Computed values

Formula & Symmetry & Case & Functional & Remark & E_f [eV] \\
\hline
tetragonal PtPdCu₆ & P4/mmm & Pd_Pt⁰, 32-atom cell, chemical potentials of the pure elements & DFT-HSE06 & doubtful: it includes the strain energy of another functional's geometry & 0.08 \\
In3Ga3STe5 & - & neutral Ga vacancy (next to 1 In and 3 Te) in a sheet, 60-atom cell, from the pure elements & PET-OMat-S (machine-learned potential) & - & 1.72 \\
cubic TaWCr₂ & Fm3̄m & v_Cr⁰, 32-atom cell, chemical potentials of the pure elements & DFT-HSE06 & doubtful: it includes the strain energy of another functional's geometry & 2.04 \\
orthorhombic Y₂Sc₃In₃N₈ & Cmm2 & v_N⁰ (next to 3 In, 1 Sc and 2 Y), 32-atom cell, chemical potentials of the pure elements & PET-OMat-S (machine-learned potential) & - & 1.75 \\
WMo2S6 & Cm & neutral S-on-Mo antisite, 36-atom cell, from the pure elements & DFT (LDA) & doubtful: it includes the strain energy of another functional's geometry & 5.72 \\
tetragonal VMo₅Ge₂ & P4̄m2 & Va_V⁰, 32-atom cell, chemical potentials of the pure elements & MACE-MPA-0 (machine-learned potential) & - & 2.14 \\
ScZrTi2P2 & I4mm & neutral Ti vacancy, 30-atom cell, from the pure elements & r2SCAN+D3(BJ) & - & 1.44 \\
rhombohedral RbScIn₂Cl₆ & R3 & v_In⁰ (site 2 of 2), 30-atom cell, chemical potentials of the pure elements & DFT-PBEsol & - & 0.67 \\
tetragonal RbAuC₂ & P4/mmm & Rbᵢ⁰, 32-atom cell, chemical potentials of the pure elements & OFR2 & doubtful: it includes the strain energy of another functional's geometry & -0.21 \\
triclinic SbBrCl₃ & P1 & v_Cl⁰ (site 4 of 6), 30-atom cell, chemical potentials of the pure elements & DFT (LDA) & doubtful: it includes the strain energy of another functional's geometry & 1.14 \\
monoclinic CaH₄SeO₆ & C2/c & v_O⁰ (next to 1 Se), 24-atom cell, chemical potentials of the pure elements & optB88-vdW & - & 0.35 \\
tetragonal MgSc₂Hf & P4/mmm & Hf_Mg⁰, 48-atom cell, chemical potentials of the pure elements & mBEEF & doubtful: it includes the strain energy of another functional's geometry & 1.43 \\
orthorhombic GaAl₃As₃Sb & Pmm2 & Fᵢ⁰, 32-atom cell, chemical potentials of the pure elements & DFT (LDA) & doubtful: it includes the strain energy of another functional's geometry & -3.40 \\
hexagonal Ti₆CoGa₂ & P6̄2m & Hᵢ⁰, 27-atom cell, chemical potentials of the pure elements & DFT-PBEsol & - & -0.78 \\
orthorhombic Ba₂MgP₂ & Cmc2₁ & v_Ba⁰ (9-fold site), 30-atom cell, chemical potentials of the pure elements & optB86b-vdW & doubtful: it includes the strain energy of another functional's geometry & 4.87 \\
SnGeSeTe & Pm & neutral Te vacancy, 32-atom cell, from the pure elements & DFT-PBEsol & - & 1.81 \\